- wurtzite AlN (space group P63mc), Hf on Al's site next to S on N's site, charge 0, spin 1, about C3v symmetry, nucleus: N with 3 Al at 1.84 to 1.86 Å and 1 Hf at 2.10 Å, 2.1 Å from the atom with the most spin, mean of 3 alike: HSE06 isotropic hyperfine parameter A$_{iso}$ of ¹⁴N -1.36 MHz, ¹⁴N anisotropic hyperfine constant b (A∥ = a + 2b) 1.15 MHz, ¹⁴N quadrupole coupling constant e²qQ/h -0.96 MHz, electric field gradient asymmetry parameter 0.31, Voronoi atomic spin population ρ 0.067 electrons, PAW-sphere s spin population of the atom -0.001 electrons
- a-GaZnO (Ga:Zn = 1:2), Zn atom (bonded to 4 O; to 5 O without the defect; 2.87 Å from the defect) at interstitial H (charge -1; as H on metal; nearest metals Zn at 1.6 Å, Zn at 1.7 Å, Zn at 2.9 Å, Zn at 3.1 Å and Ga at 3.2 Å): r²SCAN (remark: not checked against measurements; a learned potential made the glass; usually not the lowest form at this charge; without the cell's charged background, about 0.2 eV higher per unit of positive charge; with the core hole its sign may differ) initial-state Zn 1s core-level binding energy shift relative to the Zn average in the defect-free film -0.49 eV, Zn 1s binding energy shift in the initial-state approximation, relative to the same atom without the defect -0.25 eV
- amorphous InGaZnO$_{4}$ with 6.9 OH/nm², band of the bend of OH bonded to two Zn (the lower in wavenumber of 2 such; one mode per cell) at the reacting site before the step O-SiH3* + H2O → O-SiH2(OH)* + H2 (earlier: SiH3(NiPr2) binds at O-H and loses NiPr2 as HNiPr2), cell area 1.2 nm²: PBEsol (remark: such values missed their lab check in r2SCAN+rVV10; one small patch, and a learned potential made the glass) harmonic vibrational wavenumber ν̃ 711 1/cm
- Ru$_{2}$Al$_{3}$ (space group I4/mmm), B$_\text{i}$ diffusion, fast-diffusion direction, which lies in the (001) plane, B$_{2}$H$_{6}$/H$_{2}$ atmosphere at 1 bar per gas, dilute-limit model excluding compound formation: RPBE + harmonic transition-state theory on rescaled r2SCAN geometries and vibrations (remark: not checked against measurements) common logarithm of the permeability coefficient in atoms per metre per second at 100 °C -7.3
- a-InZnO (In:Zn = 1:1), O atom (bonded to 4 In; 3.91 Å from the defect) at an O vacancy with one H 4.6 Å away (charge -1; as H on metal; the missing O was bonded to 3 In and 1 Zn; the metals nearest to the vacant site are In at 1.7 Å, In at 2.3 Å, In at 2.5 Å, In at 2.5 Å and Zn at 3.5 Å): r²SCAN (remark: such values missed their lab check; a learned potential made the glass; it may ionize in a larger cell; metals trap two of the electrons, and in HSE06 such forms are almost never as stable as charge +1) ¹⁷O quadrupole coupling constant (C_Q) -2.31 MHz, quadrupolar asymmetry parameter η$_{Q}$ 0.55
- 2×1-reconstructed Si(100) slab with both atoms of every dimer singly Cl-terminated, O atom (in CH2O; bonded to C, and to Si of the surface) of reacted HCHO (inserted into a surface Si-Si bond), surface concentration Γ = 0.85 nm⁻²: PBEsol ΔSCF on r2SCAN+rVV10 geometries (remark: not checked against measurements; other products may be lower) chemical shift ΔE$_{b}$ of the oxygen 1s binding energy relative to oxygen bonded to carbon in HCHO vapour -2.22 eV
- pristine Mo(110), band of the Ga-C stretch of CH3 bonded to Ga and Mo (one mode per cell) at the reacting site after the step GaMe3 → GaMe2* + Me*, cell area 1.1 nm²: PBEsol (remark: the product may have lower forms) bond length averaged over the stretching bonds 2.062 angstrom
- (Mg, Hf) co-doped layered hexagonal AlN with 8.33% Mg and 8.33% Hf on the cation sites, layers held flat, on a wurtzite-phase (0001) template at -3% epitaxial strain, single quasirandom Al$_{40}$Mg$_{4}$Hf$_{4}$N$_{48}$ supercell: r2SCAN+rVV10 (remark: not checked against measurements) energy above the wurtzite film 562.2 meV per formula unit